DFT results

| Formula | Symmetry | System | Functional | Remark | Result |
|---|---|---|---|---|---|
| Be₄HgS₅ | I4̄m2 | -2% uniaxial strain along [110] | PBEsol | - | E(ε) − E(0) 1.795 meV atom⁻¹; uniaxial stress σ (positive in tension) -1.764 GPa |
| Cu₃Fe | P4/mmm | - | PBEsol | - | atomic volume 11.5 Å³ per atom |
| Mg₄S₃Se₂Zn | R3m | -0.5% biaxial strain in the (0001) plane | HSE06 | - | calculated direct band gap 3.270 eV |
| In₂La₂SSe₅ | Cm | - | HSE06+D3(BJ) | - | heat of formation -1.37 eV per atom |
| Br₂H₂Pt | Cmmm | - | rVV10 | without LO-TO splitting | maximum zone-center phonon frequency (no LO-TO splitting) 1930 cm-1 |
| BaGaPt₄ | F4̄3m | - | r2SCAN | - | N(E) within ~0.2 eV of EF 0.279 states/eV per atom |
| Y2ZnPt3 | R-3m | - | PBEsol | - | frequency of the lowest Γ-point optical mode (negative values denote imaginary frequencies) 45.97 cm-1 |
| Hf4RuAl | I422 | - | PET-OMat-S (machine-learned potential) | - | K0 130 GPa |
| InSbSn | F4̄3m | on the lattice of AgSnSb | PBEsol+D3 | without LO-TO splitting | maximum zone-center phonon frequency (no LO-TO splitting) 155 cm-1 |
| AlGa₂N₄Sc | P2/m | - | HSE06 | - | calculated bandgap 2.55 eV |
| FrRbS₃Se | Cm | - | r2SCAN | doubtful: it relaxed to a cell whose proportions differ from the given one's by over 8% | atomic volume 32.5 Å³ per atom |
| Sr2HfAlO6 | Fm-3m | - | TM | - | heat of formation -3.14 eV per atom |
| IrRu3 | Cmmm | - | PBEsol | - | atomic volume 13.5 Å³ per atom |
| GaTaO4 | C2/m | - | HSE06+BSE | - | lowest direct exciton binding energy 1.061 eV; lowest dipole-allowed exciton energy 5.311 eV; n(589 nm) with excitonic effects 2.073 |
| SnGe3Pb8 | P3m1 | - | PBEsol | - | N(E) within ~0.4 eV of EF 0.262 states/eV per atom; Voigt–Reuss–Hill shear modulus 12.37 GPa; aggregate Young's modulus Y (VRH) 33.28 GPa; C11 53.05 GPa; C12 24.00 GPa; C13 28.45 GPa |
| Ge4SnSSe4 | R3m | +1.5% uniaxial strain along [1-100] | r2SCAN | - | lattice parameter c 53.55 Å; mass density 5.197 g cm⁻³; mean nearest-neighbour distance 2.637 Å; shortest Se nearest-neighbour distance 2.626 Å; longest Se bond length in the first coordination shell 3.176 Å; mean lateral strain ε_lat -0.718 % |
| GeS₅Sr₄ | I4 | at 2 GPa | r2SCAN | - | atomic volume 25.6 Å³ per atom |
| AgCuK₂Te₂ | P6̄m2 | - | PBEsol | - | frequency of the lowest Γ-point optical mode (negative values denote imaginary frequencies) 38.02 cm-1; lattice thermal conductivity (κxx + κyy + κzz)/3 at 300 K 1.008 W/(m·K); phonon thermal conductivity κph in the plane normal to c at 300 K 1.333 W/(m·K); c-axis lattice thermal conductivity at 300 K 0.359 W/(m·K); directionally averaged lattice thermal conductivity at 300 K without isotope scattering 1.013 W/(m·K) |
| NiZrF6 | Fm-3m | +0.75% biaxial strain in the (001) plane | PBE0-1/3 | without LO-TO splitting | maximum zone-center phonon frequency (no LO-TO splitting) 667 cm-1 |
| BrCl₂K | R3̄m | - | vdW-DF2 | - | C13 9.50 GPa; C33 39.11 GPa; C44 5.91 GPa; ν_VRH 0.405; longitudinal wave velocity of the polycrystalline aggregate 2.820 km s⁻¹; vt (polycrystal) 1.126 km s⁻¹ |
| cubic perovskite BZO | - | +2% uniaxial strain along [001], other dimensions held | r2SCAN | - | E(ε) − E(0) 5.529 meV atom⁻¹; uniaxial stress σ (positive in tension) 5.746 GPa |
| Y3C | R-3c | - | PBEsol | - | atomic volume 23.9 Å³ per atom |
| AuLa₃Zn₂ | P4/mmm | - | PBEsol | - | frequency of the lowest Γ-point optical mode (negative values denote imaginary frequencies) 55.08 cm-1 |
| CaCu₂Si₂Sr | P4mm | - | PBEsol | - | frequency of the lowest Γ-point optical mode (negative values denote imaginary frequencies) 79.49 cm-1; ab-plane electron-phonon resistivity at 300 K 16.91 micro-ohm cm; c-axis electron-phonon resistivity at 300 K 101.9 micro-ohm cm; total EPC strength λ 0.347; electronic mean free path at T = 300 K 7.381 nm |